Calculations on the (210) surface of MgCuP (Pnma) with PET-MAD yield an E_TS for H2O dissociation (relaxed and evaluated with an ML potential) of -0.39 eV, an E_ads(H2O, molecular) (MLIP energies and geometries) of -0.92 eV and a H2O dissociation final-state energy E_FS (adjacent fragments, ML potential energies and geometries) of -0.93 eV.